crystal & case & theory & (+1/-1) level relative to the valence band maximum [eV] & (+1/-1) level's depth below the conduction band minimum [eV] \\
\hline
monoclinic Ti$_{3}$Bi$_{4}$O$_{12}$ & Pb atom occupying a Bi lattice site, 2a site at (0.45, 0.25, 0.74) & DFT-HSE06 & 1.06 & 2.77 \\